Calculations on PdTa₂S₄TeSe (space group Cm, no. 8) with PET-MAD-S 1.6 (machine-learned potential) (remark: doubtful: it includes the strain energy of another functional's geometry) yield a formation energy of -0.85 eV per atom.
With PET-OMAD-S (machine-learned potential), we obtain for Y2ScAlN4 (space group R3m) a formation energy of -1.66 eV per atom.
Calculations on In3Al2As4Sb (space group R3m) with PET-OMat-S (machine-learned potential) yield a formation energy of -0.24 eV per atom.
With PET-MAD-S 1.6 (machine-learned potential), we obtain for InGa₂Al₂As₅ (space group R3m, no. 160) a formation energy of -0.48 eV per atom.
With DFT (LDA), we obtain for CdHgZnS3 (space group Imm2) a formation energy of -0.59 eV per atom.
Calculations on HfVSi₄ (space group Amm2, no. 38) with DFT (PBE) yield a formation energy of -0.40 eV per atom.
With DFT (PBE), we obtain for In₂PAs (space group R3m, no. 160) a formation energy of -0.24 eV per atom.
Calculations on Si₂GeN₄ (space group Imma, no. 74) with DFT (PBEsol) yield a formation energy of -0.77 eV per atom.
Calculations on SrCu₂O₃ (space group Cmmm, no. 65) with DFT (r2SCAN) yield a formation energy of -1.51 eV per atom.
With MACE-MPA-0 (machine-learned potential), we obtain for W₃MoSe₈ (space group Pm, no. 6) (remark: doubtful: it includes the strain energy of another functional's geometry) a formation energy of -0.48 eV per atom.
Calculations on AlN (space group Fm-3m) with PET-OMat-S (machine-learned potential) yield a formation energy of -1.29 eV per atom. As measured, AlN (P63mc) has a formation enthalpy of -76.1 kcal/mol (298 K, dissociation pressure).
With DFT (r2SCAN), we obtain for Al₄Sb₃As (space group P-43m, no. 215) a formation energy of -0.32 eV per atom.